## Al in Fm-3m, Cu_Al-O_i pair, separated by 4.43 Å, 1 host atom adjacent to both, 4 Al around O, 108-site supercell
DFT (r2SCAN) results
minimum O-Al distance: 1.86 Å

## CuAl2 in I4/mcm, Ti-O pair (Ti on Al's site and interstitial O), θ phase structure, 96-site supercell, 2.05 Å apart, sharing no host neighbours, O beside 3 Al
DFT (r2SCAN) results
minimum O-Al distance: 1.87 Å